Simulation summary

Calculations on Bi3Te2Se in P3m1, No. 156 with DFT (LDA) (remark: doubtful: the gap is so narrow that the bands may be crossed or inverted) yield a theoretical minimum vertical band gap of 0.094 eV.